Relaxed structures from a DFT study of the gas-phase abstraction Ir(Me-amd)(CO)2 + O → Ir(CH3NC(CH2)NCH3)(CO)2 + OH; Me-amd: N,N'-dimethylacetamidinate

They can include metastable forms and fragments. Learned potentials proposed many of the starting structures.

The products' complex (6 C, 9 H, 1 Ir, 2 N and 3 O atoms, triplet), relaxed in ωB97X-D3(BJ):
21
pbc="F F F"
Ir -0.862 1.133 -0.403
C 2.123 1.081 0.804
H 1.794 0.928 1.847
H 2.281 2.157 0.645
H 3.094 0.581 0.658
N 1.132 0.608 -0.133
C 0.878 -0.687 -0.363
C 1.712 -1.79 0.038
H 1.407 -2.817 -0.162
H -1.794 0.66 1.987
H 2.648 -1.613 0.568
N -0.307 -0.788 -0.978
C -1.067 -2.012 -1.066
H -1.882 -1.876 -1.792
H -1.511 -2.281 -0.091
H -0.447 -2.852 -1.422
C -2.665 1.194 -0.94
O -3.761 1.18 -1.266
C -0.863 2.942 0.115
O -0.819 4.032 0.456
O -1.09 0.219 1.499

The reactants' complex (6 C, 9 H, 1 Ir, 2 N and 3 O atoms, triplet), relaxed in ωB97X-D3(BJ):
21
pbc="F F F"
Ir -1.081 1.237 -0.137
C -1.381 -1.942 -0.631
H -2.48 -1.913 -0.619
H -1.069 -2.9 -0.184
H -1.046 -1.921 -1.684
N -0.869 -0.815 0.115
C 0.4 -0.69 0.495
C 1.429 -1.774 0.443
H 2.213 -1.615 1.196
H 0.975 -2.761 0.602
H 1.899 -1.766 -0.554
N 0.626 0.573 0.845
C 1.945 1.146 0.991
H 1.861 2.115 1.505
H 2.429 1.314 0.013
H 2.601 0.504 1.601
C -0.946 3.113 0.016
O -0.826 4.244 0.118
C -2.805 1.388 -0.89
O -3.847 1.44 -1.354
O -0.027 1.022 -1.888
